Computed values

compound  symmetry  case  method  remark  E_surf [J m⁻²]
BaLuYSn2Se  Pmmn  (001) surface  r2SCAN+rVV10  -  0.4
Mg3Zn12GeF32  C2  (100)-oriented surface  r2SCAN+rVV10  -  0.8
ordered Ge0.2Si0.8C  P2_1  (10-3)-oriented surface  DFT-r2SCAN  -  2.5
CdV7F16  Immm  (100)-oriented surface  r2SCAN+U  -  0.7
Na5TaWSe8  P-4  (201) surface  r2SCAN+rVV10  perhaps lowered by a distortion  0.3
Zn5Ga16Sn3SbAs23  P1  (10-1)-oriented surface  DFT-r2SCAN  -  0.8
MgGa2SiAs4  I-42m  (102) surface  DFT-r2SCAN  -  0.7
ε1-Cu3Ge  Pmmn  (001)-oriented surface  DFT-r2SCAN  -  1.0
Ba3ScRuAsO4  P4/nmm  (001)-oriented surface  DFT-PBEsol  -  0.4
Y3BiO6  Ia-3  (111) surface  DFT-r2SCAN  -  0.8
Na3PtAg2Sn3  P-62m  (10-11) surface  DFT-r2SCAN  -  0.6
Mo2Se3S4  C2  (001)-oriented surface  r2SCAN+rVV10  -  0.1